[HSE06 on r²SCAN geometries] amorphous ternary oxide containing indium and gallium in a mole ratio of 3 to 1, O atom (bonded to 3 In; to 4 In without the defect; 2.81 Å from the defect) at an O vacancy holding one H (charge -1; as H on metal; the missing O was bonded to 1 In and 2 Ga; nearest metals Ga at 1.8 Å, In at 2.0 Å, Ga at 2.7 Å, Ga at 3.0 Å and Ga at 3.5 Å) (remark: such values missed their lab check; a learned potential made the glass; it may ionize in a larger cell; metals trap two of the electrons, and in HSE06 such forms are almost never as stable as charge +1): quadrupole coupling C_Q of ¹⁷O = 3.46 MHz
[r2SCAN meta-GGA] low-density a-InGaZnO4 model with ρ = 4.75 g·cm⁻³, In atom (neighbours O at 2.05, 2.10, 2.26 and 2.40 Å; H at 1.76 Å; nearest metal Zn at 3.13 Å; 1.76 Å from the defect) at interstitial H (charge -1; as H on metal; nearest metals In at 1.8 Å, Ga at 2.7 Å, Zn at 2.8 Å, Ga at 3.1 Å and In at 3.3 Å) (remark: not checked against measurements; a learned potential made the glass; usually not the lowest form at this charge; without the cell's charged background, about 0.2 eV higher per unit of positive charge; with the core hole its sign may differ): initial-state In 1s binding-energy shift (relative to its element's mean in the defect-free film) = 0.32 eV, initial-state In 1s binding-energy shift (relative to the same atom without the defect) = -0.39 eV
[unimolecular rate theory on ωB97M(2)//PBE0-D3(BJ)] gaseous CH3N(CH3)CHO, 10 Pa in 100 Pa of N2 (remark: the same calculation in ωB97M-V missed its lab check on main-group rates; faster routes may be missing): log10 of the total one-step unimolecular decomposition rate in s⁻¹ (100 °C) = -33.6, log10 of the total one-step unimolecular decomposition rate in s⁻¹ (200 °C) = -23.5, log10 of the total one-step unimolecular decomposition rate in s⁻¹ (300 °C) = -16.9, log10 of the total one-step unimolecular decomposition rate in s⁻¹ (400 °C) = -12.2, temperature at which the total one-step unimolecular decomposition rate reaches 0.01 s⁻¹ = 780 °C
[PBE0-D3(BJ)//ωB97X-D3(BJ)] the gas-phase dissociative electron attachment e⁻ + TaEtCl3 → TaCl3 + C2H5⁻ (remark: not checked against measurements; a ground state's spin is unsure): thermochemical threshold energy at 0 K = 3.11 eV
[r2SCAN meta-GGA] aluminum (space group Fm-3m), cleavage fracture on a (111) plane decorated with P_Al substitutional defects, 3.63 P per nm² or 1 per 4 primitive cells of the plane, neutral cell, cut between atomic planes 2.30 Å apart (remark: this method missed its lab check): change in the relaxed work of separation per P atom (its segregation energy from the crystal to the new surface, negative if it embrittles) = -0.90 eV, relative change in the relaxed work of separation (from the pure crystal's) = -27.8 %
[r²SCAN+rVV10] tetragonal (P42/nmc) HfO2 with Y on 12.5% of the cation sites, Ge on 6.25% of the cation sites and compensating vacancies on 3.12% of the O sites, stress-free, one quasi-random Hf26Y4Ge2O62 cell (remark: the tetragonal cell is distorted, and is tetragonal only on average): effective coordination number of Y = 7.2, mean bond length of Y = 2.298 Å, effective coordination number of Hf = 6.7, mean bond length of Hf = 2.137 Å, effective coordination number of Ge = 4.0, mean bond length of Ge = 1.775 Å
[r2SCAN meta-GGA] molybdenum (space group Im-3m), Nb substituting for Mo at the (112) coherent twin boundary (remark: not checked against measurements): segregation energy (on the site nearest the fault plane, negative if bound) = 0.025 eV
[ωB97M-V//ωB97X-D3(BJ)] gas-phase dissociative electron attachment e⁻ + YHEt2 → YEt2⁻ (rearranged) + H (remark: not checked against measurements): thermochemical threshold energy at 0 K = 2.42 eV